DFT results

With r2SCAN+D3(BJ), we obtain for an I dopant on a Te site (I_Te) in W3MoSe6Te2 [Pmm2, orthorhombic] (1 in every 4 substituted) a substitution energy of 1.02 eV. Calculations on a Pd dopant on a Mg site (Pd_Mg) in cubic MgO2 (1 in every 16 substituted) with PBEsol yield a substitution energy of 5.87 eV. Calculations on Zn substituting for Pd (site 1 of 4) in YNb2Pd9 [I4/mmm] (1 in 18) with r²SCAN yield a substitution energy of 0.81 eV. Calculations on a Cr dopant on a Ta site (Cr_Ta) in 1T-TaS2 (1 in every 9 substituted) with MACE-MPA-0 (machine-learned potential) (remark: doubtful: it includes the strain energy of another functional's geometry) yield a substitution energy of 1.13 eV.